Simulation summary

BiTeF (space group P3m1, No. 156) was studied in r²SCAN with spin-orbit coupling, where its valence-band-edge spin splitting calculated with r²SCAN equals 180 meV, its r²SCAN spin-splitting energy ΔE at the CBM equals 244 meV, its r2SCAN k-linear spin-splitting coefficient at the CBM equals 2.90 eV Å, its Rashba contribution to the spin texture at the conduction band edge (r2SCAN) equals 100 % and its uniaxial spin fraction at the CB edge (r2SCAN) equals 50 %.